Compound & Space group & Method & Result \\
\hline
AgV2(P2O7)2 & P-1 & r2SCAN & closest P–O contact distance 1.50 Å; closest V–O contact distance 1.89 Å; closest Ag–O contact distance 2.32 Å \\
zinc blende BP & F-43m & r2SCAN & closest B–P contact distance 1.96 Å \\
Na2TeI6 & R-3 & r2SCAN+rVV10 & closest Te–I contact distance 2.97 Å; closest Na–I contact distance 3.17 Å \\
Sr2CoOsO6 & I4/m & r2SCAN & closest Os–O contact distance 1.93 Å; closest Co–O contact distance 1.97 Å; closest Sr–O contact distance 2.64 Å \\
dolomite CaMg(CO3)2 & - & r2SCAN & closest C–O contact distance 1.28 Å; closest Mg–O contact distance 2.08 Å; closest Ca–O contact distance 2.38 Å \\
Ca7NbSi2N9 & P2_1/m & r2SCAN & closest Si–N contact distance 1.72 Å; closest Nb–N contact distance 1.89 Å; closest Ca–N contact distance 2.34 Å \\
Ca6Zn16N & Im-3m & r2SCAN & closest Ca–N contact distance 2.39 Å; shortest Zn–Zn distance 2.61 Å \\
Zr4N5 & C2/m & r2SCAN & closest Zr–N contact distance 2.10 Å \\
Sc4HfN5 & Immm & r2SCAN & closest Hf–N contact distance 2.22 Å; closest Sc–N contact distance 2.23 Å \\
Cu6Zn3Sn3Se4S8 & Cm & r2SCAN & closest Cu–S contact distance 2.28 Å; closest Zn–S contact distance 2.35 Å; closest Cu–Se contact distance 2.42 Å; closest Sn–S contact distance 2.45 Å \\
ZnV3O8 & Iba2 & r2SCAN+U & closest V–O contact distance 1.63 Å; closest Zn–O contact distance 1.99 Å \\
monoclinic Cu2SnS3 & - & r2SCAN & closest Cu–S contact distance 2.29 Å; closest Sn–S contact distance 2.41 Å \\